DFT results

According to MACE-MPA-0 (machine-learned potential), Ta1 Tl2 Zn1 [P4/mmm] (remark: without LO-TO splitting) has a highest zone-center phonon frequency of 141 cm-1.
At the MACE-MPA-0 (machine-learned potential) level, Ti3NiGe2Si2 [Pmm2] (remark: without LO-TO splitting) shows a highest zone-center phonon frequency of 317 cm-1.